We ran r2SCAN on the BeTe(110)/V3Si interface and found that its interface energy E_int is 1.37 J/m2.
When the AlSb(001)/Ni2Si interface is calculated with r2SCAN, the interface energy E_int is 0.990 J/m2.
When the Ga2AsSb(110)/Ir interface is calculated with r2SCAN, the interface energy E_int is 0.785 J/m2.
We ran r2SCAN on the BAs(110)/HfSi interface and found that its interface energy E_int is 1.11 J/m2.
We ran r2SCAN on the SiGe(110)/PtGe2 interface and found that its interface energy E_int is 0.584 J/m2.